Simulation summary

## 4H-SiC, Os on the Si site (Os$_{Si}$), 4H polytype, charge -1, spin 1/2, on the hexagonal site of Si, about Cs symmetry, nucleus: C with 3 Si at 1.85 to 1.88 Å and 1 Os at 2.00 Å, 2.0 Å from the atom with the most spin, mean of 2 alike
HSE results
smallest-magnitude principal value of the ¹³C hyperfine tensor: -3.63 MHz
principal ¹³C hyperfine coupling constant of intermediate magnitude: -11.8 MHz
A(¹³C) principal value (largest in magnitude): -12.5 MHz
core-polarization contribution to the ¹³C isotropic hyperfine coupling constant: -1.16 MHz

## diamond (C), substitutional Zr atom (Zr$_{C}$), charge -1, spin 1/2, about D2d symmetry, nucleus: C with 4 C at 1.53 to 1.55 Å, 4.38 Å from the atom with the most spin, mean of 8 alike
HSE results
smallest-magnitude principal value of the ¹³C hyperfine tensor: 7.54 MHz
principal ¹³C hyperfine coupling constant of intermediate magnitude: 7.69 MHz
A(¹³C) principal value (largest in magnitude): 8.36 MHz
core-polarization contribution to the ¹³C isotropic hyperfine coupling constant: 0.14 MHz